Calculated properties

Ti2NbZn3 (space group P4/mmm) by DFT-r2SCAN -> reflection dip wavelength λ_dip 550 nm, reflectance at the dip 50 %